Computed values

At the HSE06 level, monoclinic LaTeO₄F(010) (C2/m) (film thickness 7.6 Å) shows an electron affinity χ of 3.42 eV. According to PET-OMat-S (machine-learned potential), hexagonal CsZnAs (P-6m2) has an isotropic shear modulus μ (Hill approximation) of 16.01 GPa, a modulus of elasticity (Hill average) of 39.89 GPa, a c11 of 66.58 GPa, a c12 of 19.63 GPa, a c13 of 7.45 GPa and a c33 of 42.37 GPa. According to PBEsol, cubic Ni₃W (Pm-3m) has a net spin moment of 0.40 μB/atom. At the vdW-DF-cx level, tetragonal BaFe₂Se₄(101) (I4/m) (film thickness 8.6 Å) (remark: not the ground state; doubtful) shows an E_vac − EF of 4.67 eV. According to HSE06, CaCuSn (Pnma) has an electronic density of states near the Fermi level (within about 0.4 eV) of 0.344 states/eV per atom. At the r2SCAN+rVV10 level, the (010) surface of TiNi2CuAl2 (Amm2) (4.2 Å film) shows an electronic density of states near the Fermi level (within about 0.2 eV) of 0.717 states/eV per atom. At the HSE06 level, rhombohedral ScMoO₂(10-10) (R-3m) (film thickness 8.7 Å) (remark: doubtful) shows an E_vac − EF of 4.10 eV. According to r²SCAN, a neutral Si vacancy (site 2 of 3) in Ru6ZnSi5 (C2/m) (24-atom cell, from the pure elements) has an E_f of 2.78 eV. At the PBEsol level, CaLaAuZn (F-43m) shows a c44 of 28.25 GPa, a Hill-averaged Poisson ratio of 0.314, a longitudinal acoustic velocity (polycrystalline average) of 3.484 km/s, a vt (polycrystal) of 1.813 km/s and a θD from elastic constants of 208.5 K. According to r2SCAN+rVV10, a P dopant on a N site (PN) (site 6 of 7) in trigonal Nb₂Mo₆CN₇ (P3m1) (14.3% P doping) has an electronic density of states near the Fermi level (within about 0.4 eV) of 0.351 states/eV per atom. According to r²SCAN, VAu3 (P63/mmc) (remark: not the ground state) has an electronic density of states near the Fermi level (within about 0.2 eV) of 0.859 states/eV per atom, a spin polarization ratio near the Fermi energy of 45.05 % and a max. atomic spin moment ms of 2.471 μ_B. According to PBEsol, Se substituting for Br (next to 2 Ca) in Rb2CaBr4 (C2/m) (1 in 20) (remark: doubtful: two programs disagree under PBEsol) has a max. atomic spin moment ms of 0.637 μ_B. According to PBEsol, a Mg dopant on an Al site (MgAl) in triclinic In₂AlSb₃ (P1) (substitution level 1/6) has a lattice parameter along the a axis of 4.325 Å, a lattice parameter b of 4.323 Å, a unit-cell parameter c of 8.479 Å, an average distance from the dopant site to its 5 nearest neighbors of 2.998 Å and a volume change per atom of 0.431 %. According to HSE06, a (10-10) film of CaMgAu2 (about 9 Å thick (on the ordered crystal's own axes), with Zn for the outermost Au) has an E_vac − EF of 3.40 eV. At the r2SCAN+SOC level, a neutral P-on-In antisite (PIn) (next to 2 P and 2 Sb) in monoclinic In₂Ga₈P₅Sb₅ (Cm) (40-atom simulation cell, with respect to the elemental phases) (remark: doubtful: it includes the strain energy of another functional's geometry) shows an E_f of 1.99 eV. At the rVV10 level, an atomically thin sheet of rhombohedral Zr₃VTe₈ (R-3m) (1L) shows an E_vac − EF of 5.10 eV.